{"compound": "ordered Sn2SbBr0.75Cl0.25", "space_group": "R-3m, #166", "method": "MACE-MPA-0 (machine-learned potential)", "shear modulus (Hill average) [GPa]": 9.41, "Young's modulus (Hill average) [GPa]": 25.63, "elastic constant C11 [GPa]": 47.02, "elastic constant C12 [GPa]": 25.92, "elastic constant C13 [GPa]": 25.10, "elastic constant C33 [GPa]": 35.95}
{"compound": "SnNiAg2", "system": "(100) thin film, about 9 Å thick (on the ordered crystal's own axes), with Au for the outermost Ni", "method": "DFT-PBEsol", "density of states within about 0.2 eV of the Fermi level [states/eV per atom]": 0.435}
{"compound": "AlGa2P2As(11-20) slab", "space_group": "P3m1, #156", "system": "3.9 Å film", "method": "HSE06@PBE", "electron affinity [eV]": 3.4}
{"compound": "WMoSeTe3", "space_group": "P3m1", "system": "neutral W-on-Te antisite (site 2 of 3), 24-atom cell", "method": "rev-vdW-DF2", "largest spin moment on one atom [μB]": 0.001}
{"compound": "Nb3CN2(010) slab", "space_group": "Immm, #71", "system": "8.8 Å film", "method": "DFT-PBE", "work function [eV]": 3.3}
{"compound": "tetragonal thallium indium diselenide", "space_group": "I4/mcm, #140", "experimental value": "band gap = 1.1 eV", "method": "DFT (LDA)", "calculated widest gap near the Fermi level [eV]": 0.203, "calculated gap between filled and empty levels [eV]": 0.203}
{"compound": "ordered InGa0.5Al0.5O3", "space_group": "P-6m2, #187", "system": "neutral Ga self-interstitial, 30-atom cell", "method": "DFT-PBEsol", "largest shift of a host atom [Å]": 1.069}
{"compound": "Pb4AuRh(100) slab", "space_group": "I422, #97", "system": "14.2 Å film", "method": "DFT-PBE", "surface energy [J/m2]": 0.4}
{"compound": "Zr5HfN6(010) slab", "space_group": "C2/m, #12", "system": "9.6 Å film", "method": "DFT-r2SCAN", "work function [eV]": 2.6}
{"compound": "CoNiB2", "space_group": "Pmn21", "system": "(100) surface, 5.9 Å film", "method": "r2SCAN+rVV10", "density of states at the Fermi level [states/eV per atom]": 0.576}
{"compound": "ZrTiN2Cl2", "space_group": "P2/m", "system": "sheet, 1 layer", "method": "DFT-r2SCAN", "ionization energy [eV]": 7.0}
{"compound": "ordered Ta0.5Nb0.5VSe5", "space_group": "Cm, #8", "method": "DFT-PBE", "remark": "doubtful: the gap is so narrow that the bands may be inverted", "hole mass (harmonic mean over directions) [m_e]": 1.557}